DFT results

Within r2SCAN, a near-interface Si dangling bond with three O back-bonds at SiO2/Si-strained Si0.5Ge0.5(001) (3.6 Å into the amorphous SiO2 from interface 2, total charge 0, reaction: Si• + HF → Si-F + H) (remark: one path at one site in one model; the released atom ends up bonded, not free; more than one step, with one saddle converged; only H's modes are counted; not checked against measurements) is found to have a ZPE correction to Ea,fwd with ordinary hydrogen (protium) of -0.182 eV, a zero-point energy correction to the forward activation energy, with deuterium of -0.129 eV, a ΔZPE of the reverse barrier with hydrogen of -0.119 eV, a ΔE_ZPE,rev (D) of -0.084 eV, a zero-point energy correction to the reaction energy, with hydrogen of -0.063 eV and a reaction-energy shift from zero-point motion for ²H of -0.045 eV.

Within r2SCAN, an O vacancy near the interface of SiO2 on the polar faces of GaN (0.7 Å into the amorphous SiO2 from interface 1, the Ga face, (0001), of GaN against SiO2, total charge +2, reaction: H in the O vacancy + H on a nearby anion → the vacancy + H2) (remark: one path at one site in one model; the reactants have a lower arrangement; only H's modes are counted; not checked against measurements) is found to have a ZPE correction to Ea,fwd with ordinary hydrogen (protium) of -0.153 eV, a zero-point energy correction to the forward activation energy, with deuterium of -0.108 eV, a ΔZPE of the reverse barrier with hydrogen of 0.028 eV, a ΔE_ZPE,rev (D) of 0.020 eV, a zero-point energy correction to the reaction energy, with hydrogen of -0.181 eV and a reaction-energy shift from zero-point motion for ²H of -0.128 eV.

Within r2SCAN, oxygen vacancy near the a-SiO2/a-InGaZnO4 interface (model 2) (1.2 Å into the amorphous InGaZnO4 from interface 1, total charge 0, reaction: the O vacancy + H2 → 2 H on its cations) (remark: one path at one site in one model; the products have a lower arrangement; only H's modes are counted, with one too many at the saddle; not checked against measurements) is found to have a ZPE correction to Ea,fwd with ordinary hydrogen (protium) of -0.060 eV, a zero-point energy correction to the forward activation energy, with deuterium of -0.043 eV, a ΔZPE of the reverse barrier with hydrogen of -0.067 eV, a ΔE_ZPE,rev (D) of -0.047 eV, a zero-point energy correction to the reaction energy, with hydrogen of 0.007 eV and a reaction-energy shift from zero-point motion for ²H of 0.005 eV.

Si_3≡Si• near SiO2 on Si0.75Ge0.25(001) strained to the Si lattice (0.8 Å into the Si0.75Ge0.25 from interface 2, total charge +1, reaction: Si-H → bare Si + H in a nearby bond) was studied in r2SCAN (remark: one path at one site in one model; the products have a lower arrangement; only H's modes are counted; the same calculation in HSE06 missed its lab check), where its ZPE correction to Ea,fwd with ordinary hydrogen (protium) equals -0.067 eV, its zero-point energy correction to the forward activation energy, with deuterium equals -0.047 eV, its ΔZPE of the reverse barrier with hydrogen equals -0.057 eV, its ΔE_ZPE,rev (D) equals -0.041 eV, its zero-point energy correction to the reaction energy, with hydrogen equals -0.010 eV and its reaction-energy shift from zero-point motion for ²H equals -0.007 eV.

an As dangling bond, one As, one Ga and one In backbond, near the Al2O3/In0.5Ga0.5As(001) interface with As-terminated In0.5Ga0.5As (1.4 Å into the In0.5Ga0.5As from interface 2, the lower As-terminated (001) face of In0.5Ga0.5As against Al2O3, total charge +1, reaction: As-H + H on an anion → bare As + H2) was studied in r2SCAN (remark: one path at one site in one model; the bonds that change differ from those named; only H's modes are counted; not checked against measurements), where its ZPE correction to Ea,fwd with ordinary hydrogen (protium) equals -0.141 eV, its zero-point energy correction to the forward activation energy, with deuterium equals -0.100 eV, its ΔZPE of the reverse barrier with hydrogen equals -0.022 eV, its ΔE_ZPE,rev (D) equals -0.015 eV, its zero-point energy correction to the reaction energy, with hydrogen equals -0.120 eV and its reaction-energy shift from zero-point motion for ²H equals -0.085 eV.

Within r2SCAN, three-coordinated Ge defect (2 × Ge, 1 × O neighbors) near the interface of Ge(001) with HfO2 (0.4 Å into the Ge from interface 2, the lower (001) face of Ge against HfO2, total charge +1, reaction: Ge-H + H on an anion → bare Ge + H2) (remark: one path at one site in one model; the end is hardly a minimum; the end differs between HSE06 and r2SCAN; only H's modes are counted; not checked against measurements) is found to have a ZPE correction to Ea,fwd with ordinary hydrogen (protium) of -0.068 eV, a zero-point energy correction to the forward activation energy, with deuterium of -0.048 eV, a ΔZPE of the reverse barrier with hydrogen of -0.019 eV, a ΔE_ZPE,rev (D) of -0.014 eV, a zero-point energy correction to the reaction energy, with hydrogen of -0.049 eV and a reaction-energy shift from zero-point motion for ²H of -0.034 eV.

a Si dangling bond (backed by three Si) near the interface of HfSiO4 on Si(001) (0.6 Å into the Si from interface 1, the upper (001) face of Si against HfSiO4, total charge 0, reaction: Si• + H2 → Si-H + H) was studied in r2SCAN (remark: one path at one site in one model; the released atom ends up bonded, not free; the products have a lower arrangement; only H's modes are counted; the same calculation in HSE06 missed its lab check), where its ZPE correction to Ea,fwd with ordinary hydrogen (protium) equals -0.143 eV, its zero-point energy correction to the forward activation energy, with deuterium equals -0.102 eV, its ΔZPE of the reverse barrier with hydrogen equals -0.043 eV, its ΔE_ZPE,rev (D) equals -0.031 eV, its zero-point energy correction to the reaction energy, with hydrogen equals -0.100 eV and its reaction-energy shift from zero-point motion for ²H equals -0.071 eV.

a Si dangling bond with three Si back-bonds in the near-interface region of Si(001) covered by HfO2 (0.7 Å into the Si from interface 2, the lower (001) face of Si against HfO2, total charge 0, reaction: Si• + NH3 → Si-NH2 + H) was studied in r2SCAN (remark: one path at one site in one model; the released atom ends up bonded, not free; more than one step, with one saddle converged; only H's modes are counted; not checked against measurements), where its ZPE correction to Ea,fwd with ordinary hydrogen (protium) equals -0.224 eV, its zero-point energy correction to the forward activation energy, with deuterium equals -0.159 eV, its ΔZPE of the reverse barrier with hydrogen equals -0.048 eV, its ΔE_ZPE,rev (D) equals -0.034 eV, its zero-point energy correction to the reaction energy, with hydrogen equals -0.176 eV and its reaction-energy shift from zero-point motion for ²H equals -0.124 eV.

regular Hf–O bond near the interface between amorphous In3GaZn2O8 and amorphous HfO2 on top of it (1.7 Å into the amorphous HfO2 from interface 2, total charge 0, reaction: Hf-O + H2 → Hf-H + H-O) was studied in r2SCAN (remark: one path at one site in one model; only H's modes are counted; not checked against measurements), where its ZPE correction to Ea,fwd with ordinary hydrogen (protium) equals -0.032 eV, its zero-point energy correction to the forward activation energy, with deuterium equals -0.023 eV, its ΔZPE of the reverse barrier with hydrogen equals -0.121 eV, its ΔE_ZPE,rev (D) equals -0.086 eV, its zero-point energy correction to the reaction energy, with hydrogen equals 0.089 eV and its reaction-energy shift from zero-point motion for ²H equals 0.063 eV.

Within r2SCAN, a two-Si-backed N dangling-bond trap near Si3N4 on polar-face GaN (1.8 Å into the amorphous Si3N4 from interface 2, the N face, (000-1), of GaN against Si3N4, total charge +1, reaction: among the atoms of N-H + H on an anion, a step that breaks N-H, N-Si and N-H and forms N-H, N-Si and N-H) (remark: one path at one site in one model; a more direct path may be much lower; more than one step, with one saddle converged; only H's modes are counted; not checked against measurements) is found to have a ZPE correction to Ea,fwd with ordinary hydrogen (protium) of -0.154 eV, a zero-point energy correction to the forward activation energy, with deuterium of -0.109 eV, a ΔZPE of the reverse barrier with hydrogen of -0.145 eV, a ΔE_ZPE,rev (D) of -0.102 eV, a zero-point energy correction to the reaction energy, with hydrogen of -0.009 eV and a reaction-energy shift from zero-point motion for ²H of -0.006 eV.

V_O defect in the interface region of a-HfO2 on a-InGaZnO4 (0.1 Å into the amorphous InGaZnO4 from interface 2, total charge +2, reaction: H in the O vacancy + H on a nearby anion → the vacancy + H2) was studied in r2SCAN (remark: one path at one site in one model; the reactants have a lower arrangement; only H's modes are counted; not checked against measurements), where its ZPE correction to Ea,fwd with ordinary hydrogen (protium) equals -0.078 eV, its zero-point energy correction to the forward activation energy, with deuterium equals -0.055 eV, its ΔZPE of the reverse barrier with hydrogen equals -0.039 eV, its ΔE_ZPE,rev (D) equals -0.028 eV, its zero-point energy correction to the reaction energy, with hydrogen equals -0.039 eV and its reaction-energy shift from zero-point motion for ²H equals -0.027 eV.

Within r2SCAN, a Si dangling bond (backed by three Si, a model of the Pb1 centre) near the interface of Si4O5N2 layer on Si(001) (1.0 Å into the Si from interface 2, total charge -1, reaction: Si-H + H in a bond of the channel → bare Si + H2) (remark: one path at one site in one model; the bonds that change differ from those named; only H's modes are counted; the same calculation in HSE06 missed its lab check) is found to have a ZPE correction to Ea,fwd with ordinary hydrogen (protium) of -0.121 eV, a zero-point energy correction to the forward activation energy, with deuterium of -0.085 eV, a ΔZPE of the reverse barrier with hydrogen of -0.085 eV, a ΔE_ZPE,rev (D) of -0.060 eV, a zero-point energy correction to the reaction energy, with hydrogen of -0.036 eV and a reaction-energy shift from zero-point motion for ²H of -0.026 eV.

A Si dangling bond (backed by three Si, a centre of the Pb family) near the interface of Si2N2O layer on Si(001) (0.8 Å into the Si from interface 1, total charge 0, reaction: Si• + H2O → Si-OH + H) was studied in r2SCAN (remark: one path at one site in one model; the bonds that change differ from those named; the released atom ends up bonded, not free; only H's modes are counted; not checked against measurements), where its ZPE correction to Ea,fwd with ordinary hydrogen (protium) equals -0.233 eV, its zero-point energy correction to the forward activation energy, with deuterium equals -0.164 eV, its ΔZPE of the reverse barrier with hydrogen equals -0.143 eV, its ΔE_ZPE,rev (D) equals -0.101 eV, its zero-point energy correction to the reaction energy, with hydrogen equals -0.090 eV and its reaction-energy shift from zero-point motion for ²H equals -0.063 eV.

Within r2SCAN, V_O defect in the interface region of a-Al2O3 on a-InGaZnO4 (5.1 Å into the amorphous Al2O3 from interface 2, total charge +1, reaction: H in the O vacancy → the vacancy + H on a nearby anion) (remark: one path at one site in one model; only H's modes are counted; not checked against measurements) is found to have a ZPE correction to Ea,fwd with ordinary hydrogen (protium) of -0.086 eV, a zero-point energy correction to the forward activation energy, with deuterium of -0.061 eV, a ΔZPE of the reverse barrier with hydrogen of -0.165 eV, a ΔE_ZPE,rev (D) of -0.117 eV, a zero-point energy correction to the reaction energy, with hydrogen of 0.079 eV and a reaction-energy shift from zero-point motion for ²H of 0.056 eV.

A Si dangling bond (backed by three Si, a centre of the Pb family) near the interface of nitrided SiO2 on Si(001) (1.0 Å into the Si from interface 1, total charge 0, reaction: Si• + H2 → Si-H + H) was studied in r2SCAN (remark: one path at one site in one model; the released atom ends up bonded, not free; only H's modes are counted; the same calculation in HSE06 missed its lab check), where its ZPE correction to Ea,fwd with ordinary hydrogen (protium) equals -0.125 eV, its zero-point energy correction to the forward activation energy, with deuterium equals -0.088 eV, its ΔZPE of the reverse barrier with hydrogen equals -0.143 eV, its ΔE_ZPE,rev (D) equals -0.101 eV, its zero-point energy correction to the reaction energy, with hydrogen equals 0.018 eV and its reaction-energy shift from zero-point motion for ²H equals 0.013 eV.

Within r2SCAN, a regular O atom near the interface of amorphous Al2O3 on β-Ga2O3(-201) (3.1 Å into the amorphous Al2O3 from interface 1, total charge +1, reaction: O-H → H on another O, sought towards the channel's middle) (remark: one path at one site in one model; only H's modes are counted, with one too many at the saddle; not checked against measurements) is found to have a ZPE correction to Ea,fwd with ordinary hydrogen (protium) of -0.094 eV, a zero-point energy correction to the forward activation energy, with deuterium of -0.066 eV, a ΔZPE of the reverse barrier with hydrogen of -0.087 eV, a ΔE_ZPE,rev (D) of -0.061 eV, a zero-point energy correction to the reaction energy, with hydrogen of -0.007 eV and a reaction-energy shift from zero-point motion for ²H of -0.005 eV.

three-coordinated Si defect (2 × Si, 1 × O neighbors) near the interface of Si(001) with Al2O3 (0.6 Å into the Si from interface 1, the upper (001) face of Si against Al2O3, total charge 0, reaction: Si-H + H′2 → Si-H′ + HH′) was studied in r2SCAN (remark: one path at one site in one model; only H's modes are counted; the same calculation in HSE06 missed its lab check), where its ZPE correction to Ea,fwd with ordinary hydrogen (protium) equals -0.022 eV, its zero-point energy correction to the forward activation energy, with deuterium equals -0.015 eV, its ΔZPE of the reverse barrier with hydrogen equals -0.021 eV, its ΔE_ZPE,rev (D) equals -0.015 eV, its zero-point energy correction to the reaction energy, with hydrogen equals 0.000 eV and its reaction-energy shift from zero-point motion for ²H equals 0.000 eV.

V_O defect in the interface region of a-HfO2 on a-Al2O3 (5.5 Å into the amorphous HfO2 from interface 1, total charge +1, reaction: H in the O vacancy → the vacancy + H on a nearby anion) was studied in r2SCAN (remark: one path at one site in one model; only H's modes are counted; not checked against measurements), where its ZPE correction to Ea,fwd with ordinary hydrogen (protium) equals -0.016 eV, its zero-point energy correction to the forward activation energy, with deuterium equals -0.011 eV, its ΔZPE of the reverse barrier with hydrogen equals -0.147 eV, its ΔE_ZPE,rev (D) equals -0.104 eV, its zero-point energy correction to the reaction energy, with hydrogen equals 0.131 eV and its reaction-energy shift from zero-point motion for ²H equals 0.093 eV.

a threefold-coordinated Si atom bonded to two Ge and one O close to the interface between a HfO2/SiO2 bilayer and Si0.75Ge0.25(001) epitaxially strained to Si (0.4 Å into the Si0.75Ge0.25 from interface 4, the lower (001) face of Si0.75Ge0.25 against SiO2, total charge -1, reaction: Si-H → H in one of that atom's back bonds) was studied in r2SCAN (remark: one path at one site in one model; only H's modes are counted, with one too many at the saddle; the same calculation in HSE06 missed its lab check), where its ZPE correction to Ea,fwd with ordinary hydrogen (protium) equals -0.041 eV, its zero-point energy correction to the forward activation energy, with deuterium equals -0.029 eV, its ΔZPE of the reverse barrier with hydrogen equals -0.005 eV, its ΔE_ZPE,rev (D) equals -0.003 eV, its zero-point energy correction to the reaction energy, with hydrogen equals -0.037 eV and its reaction-energy shift from zero-point motion for ²H equals -0.026 eV.

Within r2SCAN, an O vacancy near the interface of amorphous Al2O3 on amorphous InGa3Zn2O8 (5.1 Å into the amorphous Al2O3 from interface 2, total charge +1, reaction: H in the O vacancy → the vacancy + H on a nearby anion) (remark: one path at one site in one model; the products have a lower arrangement; only H's modes are counted; not checked against measurements) is found to have a ZPE correction to Ea,fwd with ordinary hydrogen (protium) of -0.086 eV, a zero-point energy correction to the forward activation energy, with deuterium of -0.060 eV, a ΔZPE of the reverse barrier with hydrogen of -0.134 eV, a ΔE_ZPE,rev (D) of -0.095 eV, a zero-point energy correction to the reaction energy, with hydrogen of 0.048 eV and a reaction-energy shift from zero-point motion for ²H of 0.034 eV.

a Ge dangling bond with three Ge back-bonds in the near-interface region of Ge(001) covered by GeO2 (0.9 Å into the Ge from interface 1, total charge -1, reaction: Ge-H + H in a bond of the channel → bare Ge + H2) was studied in r2SCAN (remark: one path at one site in one model; the bonds that change differ from those named; only H's modes are counted; not checked against measurements), where its ZPE correction to Ea,fwd with ordinary hydrogen (protium) equals -0.096 eV, its zero-point energy correction to the forward activation energy, with deuterium equals -0.068 eV, its ΔZPE of the reverse barrier with hydrogen equals -0.055 eV, its ΔE_ZPE,rev (D) equals -0.039 eV, its zero-point energy correction to the reaction energy, with hydrogen equals -0.041 eV and its reaction-energy shift from zero-point motion for ²H equals -0.029 eV.

Within r2SCAN, a threefold-coordinated Ga atom with one dangling bond and three N neighbours, near the interface between Si3N4 and the polar faces of Al0.25Ga0.75N (0.6 Å into the Al0.25Ga0.75N from interface 1, the metal face, (0001), of Al0.25Ga0.75N against Si3N4, total charge 0, reaction: Ga• + H2 → Ga-H + H) (remark: one path at one site in one model; the released atom ends up bonded, not free; an end point may not be fully relaxed; more than one step, with one saddle converged; the path dips below its start; only H's modes are counted; not checked against measurements) is found to have a ZPE correction to Ea,fwd with ordinary hydrogen (protium) of -0.172 eV, a zero-point energy correction to the forward activation energy, with deuterium of -0.121 eV, a ΔZPE of the reverse barrier with hydrogen of -0.085 eV, a ΔE_ZPE,rev (D) of -0.060 eV, a zero-point energy correction to the reaction energy, with hydrogen of -0.086 eV and a reaction-energy shift from zero-point motion for ²H of -0.061 eV.

an O vacancy near the interface of amorphous Al2O3 on amorphous InGaZn4O7 (6.7 Å into the amorphous InGaZn4O7 from interface 2, total charge +2, reaction: H in the O vacancy + H on a nearby anion → the vacancy + H2) was studied in r2SCAN (remark: one path at one site in one model; may include a change elsewhere in the stack; only H's modes are counted; not checked against measurements), where its ZPE correction to Ea,fwd with ordinary hydrogen (protium) equals -0.139 eV, its zero-point energy correction to the forward activation energy, with deuterium equals -0.098 eV, its ΔZPE of the reverse barrier with hydrogen equals -0.035 eV, its ΔE_ZPE,rev (D) equals -0.025 eV, its zero-point energy correction to the reaction energy, with hydrogen equals -0.104 eV and its reaction-energy shift from zero-point motion for ²H equals -0.074 eV.

Within r2SCAN, a C₃≡Si• centre near the nitrided SiO2/4H-SiC interfaces on the polar faces (0.7 Å into the 4H-SiC from interface 1, the Si face, (0001), of 4H-SiC against nitrided SiO2, total charge 0, reaction: Si• + H2 → Si-H + H) (remark: one path at one site in one model; the end was held apart, and is no minimum; a doubtful saddle; no saddle lies above both ends; only H's modes are counted; the same calculation in HSE06 missed its lab check) is found to have a ZPE correction to Ea,fwd with ordinary hydrogen (protium) of -0.096 eV, a zero-point energy correction to the forward activation energy, with deuterium of -0.068 eV, a ΔZPE of the reverse barrier with hydrogen of 0.000 eV, a ΔE_ZPE,rev (D) of 0.000 eV, a zero-point energy correction to the reaction energy, with hydrogen of -0.096 eV and a reaction-energy shift from zero-point motion for ²H of -0.068 eV.